First-principles data

Compound  Space group  Case  Method  Remark  Substitution energy [eV]
AgBaSbSe3  P2_1/m  point defect Mg_Sb, 1 in 4  GGA-PBEsol  -  -1.63
Cr3SiZr2  P6_3/mmc  point defect Ti_Cr, 1 in 18  r2SCAN+rVV10  -  0.19
CMgScZr2  P4/mmm  point defect N_C, 1 in 6  r²SCAN  -  -2.16
platinum monoboride (PtB)  R-3m  point defect Ga_B, 1 in 14  optB88-vdW  doubtful: it includes the strain energy of another functional's geometry  0.58
IrGe4  P3121  Pd substituting for Ge (site 1 of 3), 1 in 24  HSE  doubtful: it includes the strain energy of another functional's geometry  -0.29
IrTa  I4_1/amd  point defect Ti_Ta, 1 in 18  optB86b-vdW  doubtful: it includes the strain energy of another functional's geometry  -0.57
In3O2Sc9  P-3m1  point defect N_O, 1 in 4  GGA-PBEsol  -  1.77
PdNiGe  P4/nmm  In substituting for Ni, 1 in 8  HSE  -  3.06
AuRhSn2  P-3m1  point defect Fe_Rh, 1 in 9  PET-OMat-S (machine-learned potential)  -  1.31
Co9Nb2W  P4/mmm  point defect Mo_Nb, 1 in 8  r²SCAN  -  0.76
stannite Cu2GeTe4Zn  -  point defect P_Ge, 1 in 4  r²SCAN  doubtful  1.18
ZrNb2Si2C5  P3m1  B substituting for Si (site 2 of 2), 1 in 8  GGA-PBEsol  -  2.54
Ca2CoCuN2  Pmmm  Ni substituting for Co, 1 in 4  r²SCAN  -  -0.06
PtTe  R-3m  Ru substituting for Pt, 1 in 14  r2SCAN+rVV10  doubtful  1.42
Ba2LaAg5S6  C2/m  Br substituting for S (next to 5 Ag), 1 in 12  r²SCAN  -  0.85
SnSb2Te4  R-3m  Bi substituting for Sn, 1 in 4  r2SCAN-L  doubtful: it includes the strain energy of another functional's geometry  0.63
C5Nb2Ti2W  R3m  point defect Sn_Nb (site 2 of 2), 1 in 8  HSE  -  6.15
K2NiF4-type C2S  I4/mmm  point defect Sn_Ca, 1 in 10  optPBE-vdW  -  5.24
Co7Ge6Ti4  Im-3m  point defect Bi_Ge, 1 in 12  HSE  -  2.62
CsCl-type CoSi  Pm-3m  Nb substituting for Co, 1 in 16  HSE  doubtful  1.44
AlRh5  Cmmm  point defect Pb_Al, 1 in 6  r²SCAN  -  2.42
Rb2Cu2TiS4  P42/mcm  Hf substituting for Ti, 1 in 4  r²SCAN  -  0.01
AgAuMg2  P4/mmm  point defect Ca_Mg, 1 in 16  BLYP  doubtful: it includes the strain energy of another functional's geometry  -0.02
AlGaIn2Te4  I-42m  point defect Cd_In, 1 in 8  optB88-vdW  doubtful: the cell's symmetry or starting geometry may have kept it from a lower structure  0.64
Ba2Hf2O7Sr  I4/mmm  point defect Ca_Ba, 1 in 4  MACE-MPA-0 (machine-learned potential)  -  0.37
CoFe6Pt  Pmmm  point defect Ru_Co, 1 in 4  MACE-MPA-0 (machine-learned potential)  -  0.48
CuGaNiSr  R3m  point defect Zn_Cu, 1 in 8  BEEF-vdW  doubtful: it includes the strain energy of another functional's geometry  -0.12
wolframite-type MgMoO4  P2/c  Ca substituting for Mg, 1 in 4  GGA-PBEsol  -  -0.72
TaTi5C4Si2  P-3m1  Hf substituting for Ti (site 1 of 3), 1 in 20  GGA-PBEsol  -  0.21
Ti3NbN  R-3m  V substituting for Nb, 1 in 7  HSE  -  0.16
AlNi6Zr  P4/mmm  point defect Zn_Ni (next to 4 Al and 8 Ni), 1 in 24  r²SCAN  -  -0.34
Ca3Hf2N6Ta  C2/m  point defect Sn_Hf, 1 in 6  r²SCAN  doubtful  5.57